gas-phase reaction NbCl → Nb + Cl
functional: PBE0-D3(BJ)
R(Nb-Cl_LG) in the reactant, LG = leaving group: 2.289 angstrom
total WMBO to the leaving ligand: 1.06
k_rel (relaxed force constant) of the bond undergoing dissociation: 229 N/m
Bader charge of the leaving ligand in the reactant: -0.63 e
bond snapping energy (electronic, unrelaxed fragments): 436 kJ mol⁻¹